DFT results

At the HSE level, an N vacancy in an m-ZrO₂(010) stack contacted on both sides by TiN(001) electrodes (depth in electrode 4.2 Å (from interface 1), coordination 6 Ti, sheet density 9.2×10¹³ cm⁻²) (remark: one site in one model; not checked against measurements) shows a formation energy at the metal gate Fermi level, chemical potential from N₂ molecules of 2.28 eV. At the transition-state theory on r²SCAN+rVV10 level, the reaction [O]* + MoCp2H2 → H* + [O]MoH(C5H5)2 (MoCp2H2 = bis(cyclopentadienyl)dihydridomolybdenum) at a full inhibitor layer of acetic acid (bound by AcOH → C2H3O* + O* + ½ H2; 3.9 per nm²), less one molecule per cell, on bare Mo(110) slab (1.54 nm² surface unit cell, gas-phase pressure of 10 Pa) (remark: not checked against measurements; a spectator ligand has slipped on or left its metal; from a constrained structure, not a true saddle; with estimated vibrations) shows a log10 of the attempt frequency for reaction from the adsorbed state in s⁻¹ at 250 °C of 13.1 and a log10(k/s⁻¹) from the adsorbed state at 250 °C of 9.6. According to HSE06 at r²SCAN's lattice, Al on Si's site next to Mg on Si's site in α-quartz SiO2 in P3221 (charge -1, C1 symmetry) has an interatomic distance d_Al–O from the defect Al, averaged over 3 adjacent O atoms of 1.708 Å and a d(O–O) at the defect of 1.478 Å. At the r²SCAN-D4//ωB97X-D3(BJ) level, the gas-phase reaction Al(CH3CH(CH3)O)(CH3)2 + SiCl(OSiH3)3 → Al(CH3)2Cl + Si(OSiH3)3(OCH(CH3)2) (second reactant: a molecular model of a chloride; surface modeled: silica) (remark: not checked against measurements) shows an enthalpy change of the reaction at 298 K of -49.3 kJ/mol.